First-principles data

Task: estimate the DFT (PBEsol) result for the (100) face of Ti₅In₂Sn (I4/mmm, #139) (t_film = 6.2 Å).
Answer: work function 4.2 eV

Task: estimate the MS-PBEl result for a two-dimensional structure of platinum diselenide (PtSe₂) (R-3m, #166) (1-layer slab).
Answer: electron affinity 4.1 eV

Task: estimate the DFT (r2SCAN) result for a neutral scandium vacancy (V(Sc)) (6-fold site) in Sc₅CSe₄ (I4/m, #87) (30-atom supercell).
Answer: mean outward shift of the defect site's first shell of neighbours 0.074 Å and largest shift of a host atom 0.280 Å

In the lab, ZrSe2 (P-3m1) shows an optical gap of 1.2 eV (nominal composition, actually Se-deficient, optical measurements).
Q: What does HSE06@PBE give for ZrSe2 (Pca21)?
A: The calculated widest gap near the Fermi level is 1.513 eV and the calculated gap between filled and empty levels is 1.513 eV.

Q: What does PBEsol+DMFT give for FeAsO4 (P-1)?
A: The largest lasting moment of a d shell in the paramagnet is 4.706 μB and the largest instantaneous moment of a d shell is 4.733 μB.

Task: estimate the r2SCAN+SOC result for Sc₃Ru₃BP₂ (P-62m, #189).
Answer: density of states within about 0.4 eV of the Fermi level 0.225 states/eV per atom

Task: estimate the DFT (r2SCAN) result for a vanadium-for-cadmium substitution in rock-salt cadmium sulfide (doped with 3.7% vanadium).
Answer: net spin moment of the cell 2.99 μB and largest spin moment on one atom 2.521 μB

Q: What does DFT (PBEsol) give for a neutral phosphorus vacancy (V(P)) (next to 2 Sc and 4 Y) in Y₄ScP₅ (I4/m, #87) (relative to the pure elements, supercell of 30 atoms)?
A: The formation energy is 2.9 eV.

Task: estimate the rev-vdW-DF2 result for a neutral antimony vacancy (V(Sb)) (site 1 of 2) in ScBiSb₂Te₆ (Cm, #8) (30-atom supercell) (remark: doubtful).
Answer: net spin moment of the cell 0.368 μB and largest spin moment on one atom 0.039 μB

Q: What does DFT (PBEsol) give for the (100) surface of NbPt2 (Immm) (5.6 Å film)?
A: The work function is 4.8 eV.

Q: What does r2SCAN+rVV10 give for a neutral nickel vacancy (V(Ni)) in CaIrNi (C2/m, #12) (36-atom supercell)?
A: The density of states within about 0.4 eV of the Fermi level is 0.674 states/eV per atom.

Task: estimate the vdW-DF3-opt1 result for the (010) face of ZnAl₃ (C2/m, #12) (t_film = 8.4 Å).
Answer: density of states within about 0.2 eV of the Fermi level 0.418 states/eV per atom

Task: estimate the hybrid DFT (HSE06) result for a lead-for-germanium substitution (Pb(Ge)) (site 2 of 2) in Y₂Ge (P31m, #157) (sublattice concentration 1/9).
Answer: substitution energy 0.5 eV

Q: What does DFT (r2SCAN) give for a tin-for-antimony substitution (Sn(Sb)) in In₂AlP₂Sb (Cm, #8) (sublattice concentration 1/5) (remark: doubtful)?
A: The net spin moment of the cell is 0.000 μB and the largest spin moment on one atom is 0.000 μB.

Task: estimate the r2SCAN+rVV10 result for the (10-10) face of strontium nickelate (SrNiO₃) (P6₃mc, #186) (t_film = 13.9 Å).
Answer: surface energy 0.9 J/m2

Q: What does MS-B86bl give for an oxygen-for-carbon substitution (O(C)) in Ti₃AuC (Pm-3m, #221) (sublattice concentration 1/8)?
A: The density of states within about 0.4 eV of the Fermi level is 0.645 states/eV per atom.

Q: What does PET-MAD-S 1.6 (machine-learned potential) give for Hf₃SiN (Cmcm, #63)?
A: The bulk modulus is 158 GPa.

Task: estimate the DFT (PBEsol) result for Ca₃RhGa₃Ge₂ (P-62m, #189).
Answer: volume 20 Å³/atom

Q: What does hybrid DFT (HSE06) give for the (110) surface of Fe5Sn (C2/m) (14.2 Å film)?
A: The density of states within about 0.2 eV of the Fermi level is 0.277 states/eV per atom, the spin polarisation near the Fermi level is -25.31 % and the largest spin moment on one atom is 3.104 μB.

Task: estimate the DFT (PBEsol) result for the (100) face of CaLa₂ThN₄ (I4/mmm, #139) (t_film = 5.1 Å).
Answer: electron affinity 1.5 eV

Q: What does DFT (PBEsol) give for a copper-for-silicon substitution (Cu(Si)) in ringwoodite (magnesium orthosilicate) (sublattice concentration 1/8)?
A: The net spin moment of the cell is 2.994 μB and the largest spin moment on one atom is 1.005 μB.

Task: estimate the TM result for a neutral zirconium vacancy (V(Zr)) in BaZrP₂ (R-3m, #166) (relative to the pure elements, supercell of 28 atoms) (remark: doubtful: it includes the strain energy of another functional's geometry).
Answer: formation energy 7.2 eV

Q: What does GFN1-xTB (tight binding) give for ordered Zr₀.₅Ti₀.₅Se₀.₂₅S₁.₇₅ (Cm, #8) (remark: doubtful: it includes the strain energy of another functional's geometry)?
A: The energy of mixing from ZrTiSe4 and ZrTiS4 in the P2/m structure is -18.59 meV/atom.

Task: estimate the r2SCAN+D4 result for Au₄Zn (R-3m, #166).
Answer: calculated band gap 0.0 eV

Q: What does DFT (PBEsol) give for a neutral V vacancy in VMn2Al5 (I4/mmm) (32-atom cell, from the pure elements)?
A: The formation energy is 1.1 eV.

Task: estimate the DFT (r2SCAN) result for the (010) face of HfSn₂SiO₈ (Immm, #71) (t_film = 9.8 Å).
Answer: surface energy 1.2 J/m2

Q: What does hybrid DFT (HSE06) give for C substituting for N (site 2 of 4) in YScN2 (P2/m) (1 in 12)?
A: The calculated widest gap near the Fermi level is 0.373 eV and the calculated gap between filled and empty levels is 0.000 eV.

Task: estimate the DFT (r2SCAN) result for Cr₆PdRh (Pm-3, #200).
Answer: calculated band gap 0.0 eV

Task: estimate the PET-OMat-S (machine-learned potential) result for the (100) surface of Ta3NbV (C2/m) (6.6 Å film).
Answer: surface energy 2.3 J/m2

Q: What does DFT (r2SCAN) give for P substituting for Sb in a sheet of BiSbSeTe2 (1 in 7) (remark: doubtful)?
A: The ionization potential is 5.3 eV.

Task: estimate the r2SCAN+D3(BJ)-ATM result for the (100) face of ZrTiZnGa (I-4m2, #119) (t_film = 6.2 Å).
Answer: surface energy 1.9 J/m2

Task: estimate the DFT (PBEsol) result for Ba₂NiSbO₆ (Fm-3m, #225).
Answer: density of states within about 0.4 eV of the Fermi level 0.348 states/eV per atom